Computed values

compound & case & theory & remark & result \\
\hline
gaseous ZrBr & name: zirconium monobromide & binary-encounter-Bethe (BEB) theory on G0W0 levels//ωB97X-D3(BJ) & not checked against measurements; a ground state's spin is unsure & Maxwellian-averaged ionization rate coefficient at an electron temperature of 2 eV 1.9e-15 m³/s; Maxwellian-averaged ionization rate coefficient at an electron temperature of 3 eV 9.1e-15 m³/s; Maxwellian-averaged ionization rate coefficient at an electron temperature of 5 eV 3.7e-14 m³/s; Maxwellian-averaged ionization rate coefficient at an electron temperature of 10 eV 1.3e-13 m³/s \\
oxygen interstitial close to the amorphous HfO$_2$/amorphous InGaZn$_4$O$_7$ interface & depth of 4.0 Å in amorphous InGaZn$_4$O$_7$ from interface 2, 1 O neighbor(s) in charge state +2, 4 Zn neighbor(s) in charge state -2 & HISS & one site in one model; the same calculation in HSE06 missed its lab check & E$_t$ − E$_v$ (0/-2), a-InGaZn$_4$O$_7$ 2.31 eV \\